gaseous WF5(SMe), name: pentafluoro(methanethiolato)tungsten by B2GP-PLYP-D3(BJ)//ωB97X-D3(BJ) (remark: not checked against measurements) → IE_v 10.38 eV, adiabatic ionization potential 9.44 eV, vertical electron affinity 2.48 eV, adiabatic EA 3.00 eV, vertical electron detachment energy of the anion 3.32 eV
gaseous NiBr2, name: nickel dibromide by r2SCAN-D4//ωB97X-D3(BJ) (remark: not checked against measurements) → IE_v 10.13 eV, adiabatic EA 2.69 eV
gaseous SnCl2, name: tin dichloride by PBE0-D3(BJ)//ωB97X-D3(BJ) (remark: not checked against measurements) → IE_v 10.07 eV, adiabatic ionization potential 9.85 eV, vertical electron affinity 1.39 eV, adiabatic EA 1.61 eV, vertical electron detachment energy of the anion 1.75 eV
gaseous ScO(OH), name: hydroxooxoscandium by CCSD(T)//ωB97X-D3(BJ) (remark: not checked against measurements) → IE_v 9.67 eV, adiabatic ionization potential 8.90 eV, vertical electron affinity 0.95 eV, adiabatic EA 1.07 eV, vertical electron detachment energy of the anion 1.11 eV